{"formula": "SiGe", "sg": "#156", "xc": "Tersoff (force field)", "Voigt–Reuss–Hill shear modulus [GPa]": 55.83, "modulus of elasticity (Hill average) [GPa]": 137.8, "elastic stiffness constant C11 [GPa]": 169.0, "elastic stiffness constant C12 [GPa]": 50.07, "elastic stiffness constant C13 [GPa]": 40.45, "elastic stiffness constant C33 [GPa]": 176.1}
{"formula": "L12 Pt3Sn", "sg": "Pm-3m", "case": "at 2.5 GPa", "xc": "r²SCAN", "a [Å]": 4.015, "mass density [g/cc]": 18.06, "mean nearest-neighbor separation [Å]": 2.839, "minimum first-shell distance around Sn [Å]": 2.839, "distance from Sn to its farthest first-shell neighbor [Å]": 2.839, "change in cell volume [%]": -1.080, "measured": "Pt3Sn (Cu3Au type (L1_2), Pm-3m) at ambient pressure: a = 3.998 Å (from Sn-rich two-phase alloys, X-ray diffraction)"}
{"formula": "fluorite-type PtSn2", "sg": "#225", "xc": "r²SCAN", "formation energy [eV per atom]": -0.5}
{"formula": "PtNi3", "sg": "Pm-3m", "case": "on the lattice of MnNi3", "xc": "PBEsol", "mean nearest-neighbor separation [Å]": 2.478, "mean Pt-site bond distance (CN = 12) [Å]": 2.478}
{"formula": "KSrNiO3", "sg": "#64", "xc": "PBE+U", "a [Å]": 5.661, "b-axis length [Å]": 11.19, "lattice parameter c [Å]": 12.27}
{"formula": "Zr3NbN4", "sg": "#221", "xc": "SevenNet-l3i5 (machine-learned potential)", "formation energy [eV per atom]": -1.5}
{"formula": "TaVSe5", "sg": "#6", "xc": "MACE-MPA-0 (machine-learned potential)", "softest optical mode frequency at q = 0 (negative if unstable) [1/cm]": 33.69}
{"formula": "Li4AgCl5", "sg": "#139", "xc": "PBEsol", "computed E_g [eV]": 1.7}
{"formula": "Zn3SSeTe", "sg": "#44", "xc": "Stillinger-Weber (force field)", "volume per atom [Å^3/atom]": 24}
{"formula": "Bi2FeAlO6", "sg": "#38", "xc": "PBE", "remark": "not the ground state", "largest on-site spin moment [Bohr magnetons]": 3.219}
{"formula": "La4Ni3O10", "sg": "I4/mmm", "case": "-1.6% biaxial strain in the (001) plane", "xc": "PBEsol", "computed E_g [eV]": 0.0}
{"formula": "ScAlGaN3", "sg": "#15", "xc": "PBE", "ε(0)": 61}
{"formula": "RuNbO4", "sg": "Cmmm", "case": "-2.4% biaxial strain in the (001) plane", "xc": "r²SCAN", "magnetic moment [μB/atom]": 0.2}
{"formula": "face-centered cubic Pd", "case": "under biaxial strain of -3% in the (001) plane", "xc": "LDA", "computed E_g [eV]": 0.0, "measured": "unstrained Pd (Fm-3m): band gap 0 eV (a metal, no gap)"}
{"formula": "WMoO6", "sg": "#99", "case": "at p = 6 GPa", "xc": "LDA", "remark": "doubtful: the gap is so narrow that the bands may be crossed or inverted", "computed minimum direct band gap [eV]": 0.141}
{"formula": "TaCo2Al", "sg": "#123", "xc": "PBEsol", "elastic-constant Debye temperature T_D [K]": 432.0}